Computed values

According to SevenNet-l3i5 (machine-learned potential), neutral interstitial Ga (Ga_i) in ordered Ga0.5Al0.5N (space group P3m1) (vs. pure elements, 32 atoms/cell) has a formation energy of 7.54 eV.

According to PET-OMat-S (machine-learned potential), a neutral vacant C site (Va_C) in ZrNbC2 (space group R-3m) (vs. pure elements, 28 atoms/cell) has a formation energy of 0.58 eV.

According to PBEsol, a neutral vacant As site (Va_As) in ordered Ga0.5Al0.5P0.75As0.25 (space group Amm2) (vs. pure elements, 32 atoms/cell) has a formation energy of 3.28 eV.

At the r²SCAN level, a neutral vacant Zr site (Va_Zr) in ZrPtSi (space group Pnma) (vs. pure elements, 24 atoms/cell) shows a formation energy of 3.93 eV.

At the PBEsol level, a neutral Ga-on-Mg antisite (Ga_Mg) in ordered MgGa0.5Al1.5O4 (space group R-3m) (vs. pure elements, 28 atoms/cell) shows a formation energy of 4.13 eV.

At the MACE-MPA-0 (machine-learned potential) level, a neutral vacant O site (Va_O) (site 3 of 8) in ordered Mg0.125Zn0.875O (space group Pm) (vs. pure elements, 32 atoms/cell) shows a formation energy of 4.32 eV.

According to PBE+D3(BJ), the neutral Li interstitial (Li_i) in zirconium ditelluride (ZrTe2) (space group P-3m1) (27-site supercell, μ_Te at the Te-rich limit) has a formation energy of -1.52 eV.

At the PBE level, a neutral Al-on-La antisite (Al_La) in LaYAl2O6 (space group R32) (vs. pure elements, 40 atoms/cell) (remark: doubtful: it includes the strain energy of another functional's geometry) shows a formation energy of 4.49 eV.

According to PBE, a neutral vacant N site (Va_N) (next to 1 Sc and 5 Y) in Sc3Y2N5 (space group I4/mmm) (vs. pure elements, 50 atoms/cell) has a formation energy of 2.97 eV.

According to revPBE, a neutral vacant Zr site (Va_Zr) in MgCu2-type ZrW2 (24-site supercell, μ_W at the W-rich limit) (remark: doubtful: it includes the strain energy of another functional's geometry) has a formation energy of 5.71 eV.

At the PET-OMat-S+D3(BJ) (machine-learned potential) level, a neutral vacant Cd site (Va_Cd) (site 4 of 4) in ordered Mg0.2Cd0.8S0.2Te0.8 (space group Cm) (vs. pure elements, 30 atoms/cell) shows a formation energy of 2.36 eV.

According to PET-OMat-S+D3(BJ) (machine-learned potential), a neutral vacant Te site (Va_Te) (site 1 of 4) in ordered In0.25Ga0.75Te (space group P3m1) (vs. pure elements, 32 atoms/cell) has a formation energy of 1.71 eV.

At the PET-OMat-S (machine-learned potential) level, a neutral Si-on-Co antisite (Si_Co) in IrCoSi4 (space group R-3m) (vs. pure elements, 24 atoms/cell) shows a formation energy of 2.69 eV.

At the MACE-MPA-0+D3(BJ) (machine-learned potential) level, a neutral S vacancy in Mo2SSe3 (space group P3m1) (24-atom cell, from the pure elements) shows a formation energy of 3.33 eV.

According to PBE, a neutral O vacancy (next to 2 Hf) in Hf3ZrO8 (space group P-42m) (24-atom cell, from the pure elements) has a formation energy of 6.12 eV.

At the MS2 level, a neutral vacant S site (Va_S) in cobalt antimony sulfide (CoSbS) (space group P213) (vs. pure elements, 24 atoms/cell) (remark: doubtful: it includes the strain energy of another functional's geometry) shows a formation energy of 3.39 eV.

At the LDA level, the neutral H interstitial (H_i) in Li6FeNiN4 (space group I222) (vs. pure elements, 24 atoms/cell) shows a formation energy of 0.42 eV.

According to PBEsol, a neutral vacant Cs site (Va_Cs) in CsTlClI (space group P4mm) (vs. pure elements, 32 atoms/cell) has a formation energy of 3.55 eV.

At the r2SCAN+rVV10 level, neutral interstitial Te (Te_i) in ordered MoSSe0.5Te0.5 (space group P3m1) (vs. pure elements, 24 atoms/cell) (remark: doubtful: it includes the strain energy of another functional's geometry) shows a formation energy of 3.56 eV.

According to PBEsol, a neutral vacant In site (Va_In) (next to 1 As and 3 Sb) in CuPt-ordered InAs0.5Sb0.5 (vs. pure elements, 28 atoms/cell) (remark: doubtful) has a formation energy of 2.05 eV.

At the r²SCAN level, a neutral Li-on-Se antisite (Li_Se) in Li3PS2Se2 (space group P-421m) (vs. pure elements, 32 atoms/cell) (remark: doubtful: it includes the strain energy of another functional's geometry) shows a formation energy of 1.12 eV.

At the r²SCAN level, a neutral vacant B site (Va_B) (site 1 of 3) in ω-tungsten diboride (48-site supercell, μ_B at the B-rich limit) shows a formation energy of 2.58 eV.

According to r²SCAN, a neutral Si vacancy (site 4 of 4) in Ti8Si5Ge3 (space group P2/m) (32-atom cell, from the pure elements) has a formation energy of 2.00 eV.

At the PET-MAD-S 1.6 (machine-learned potential) level, a neutral vacant C site (Va_C) (next to 5 Al) in Al4Zr2C5 (space group R-3m) (vs. pure elements, 33 atoms/cell) shows a formation energy of 0.72 eV.

At the LDA level, a neutral Ge-on-Si antisite (site 2 of 4) in Ge2Si (space group P3m1) (36-atom cell, Si-rich) (remark: doubtful: it includes the strain energy of another functional's geometry) shows a formation energy of -0.08 eV.

According to PET-MAD-S 1.6 (machine-learned potential), a neutral vacant Se site (Va_Se) (next to 3 Ti) in TiMoSe4 (space group P-6m2) (vs. pure elements, 24 atoms/cell) (remark: doubtful: it includes the strain energy of another functional's geometry) has a formation energy of 1.66 eV.

According to PBEsol, a neutral O interstitial in Pb2ZrTiO6 (space group Pmm2) (30-atom cell, from the pure elements) has a formation energy of 0.73 eV.

According to PBEsol, a neutral Sn-on-Si antisite (next to 2 C) in SnSi3CGe3 (space group Pmm2) (32-atom cell, from the pure elements) has a formation energy of 0.18 eV.

According to PBE+D3(BJ), a neutral Si-on-Ge antisite (Si_Ge) in Ge2SiN4 (space group I-42d) (vs. pure elements, 28 atoms/cell) (remark: doubtful: it includes the strain energy of another functional's geometry) has a formation energy of -2.39 eV.

At the PBE level, a neutral lattice vacancy (Va_Ru) in hexagonal close-packed ruthenium metal (vs. pure elements, 36 atoms/cell) shows a formation energy of 2.79 eV.

According to PET-OMAD-S (machine-learned potential), a neutral Ag vacancy in β′-ZnAg (space group Pm-3m) (32-atom cell, Ag-rich) has a formation energy of 0.72 eV.

At the PET-MAD-S 1.6 (machine-learned potential) level, a neutral vacant Pt site (Va_Pt) in YPtGa3 (space group I-4m2) (vs. pure elements, 25 atoms/cell) shows a formation energy of 1.90 eV.